crystal	case	functional	remark	result
an extra Mo atom in borosilicate glass with four B to 15 Si	Fermi level at mid-gap	DFT-r2SCAN	not checked against measurements; the glass is a bond-switching model	most stable charge state 1 e
low-cristobalite SiO2(101) (single-silanol coverage: 4.9 nm⁻²)	band of the Hf-O stretch of O bonded to C and Hf (2 modes per cell) at the reacting site after the step O-H* + Hf(OMe)4 → O-Hf(OMe)3* + MeOH, 1.6 nm² per periodic cell	r2SCAN+rVV10	such values missed their lab check in r2SCAN+rVV10; the product may have lower forms; less sure, as it couples to atoms that were held	harmonic wavenumber of the band's lowest mode 485 cm-1; harmonic wavenumber of the band's highest mode 507 cm-1; harmonic wavenumber (as seen by a field normal to the surface) 502 cm-1; harmonic wavenumber (as seen by a field parallel to the surface) 486 cm-1
P21/c Hf0.5Zr0.5O2	polar-phase (001) in-plane lattice, ε_∥ = 0%, this phase in its lowest-energy epitaxial orientation, single quasirandom Hf16Zr16O64 supercell	DFT (LDA)	not checked against measurements	shortest edge of the pseudocubic cell 4.997 Å; middle edge of the pseudocubic cell 5.198 Å; longest edge of the pseudocubic cell 5.219 Å
vacuum-separated ZrO2 (010) slab containing 6 cation layers and constructed from the monoclinic structure (space group P21/c)	with 2 adsorbed HCl per face in a 27 Å² surface unit cell	r2SCAN+rVV10	not checked against measurements	change from the bulk in the spacing between cation layers 1 and 2 (counted from the surface, mean of both faces) -0.2 %; change from the bulk in the spacing between cation layers 2 and 3 (counted from the surface, mean of both faces) 0.3 %; change from the bulk in the spacing between cation layers 3 and 4 (counted from the surface, mean of both faces) -0.1 %